DFT results

When Cs₃HgCd₂F₉ [No. 164] is calculated with DFT (r2SCAN), the dNN(Cd–F) is 2.23 Å, the dNN(Hg–F) is 2.31 Å and the dNN(Cs–F) is 3.18 Å. We ran r2SCAN+U on CoTi₃V₂(PO₄)₆ [No. 1] and found that its spacing between the uppermost valence band and the next one of like spin is 0.00 eV and its absolute energy difference between the majority- and minority-spin VBMs is 0.83 eV.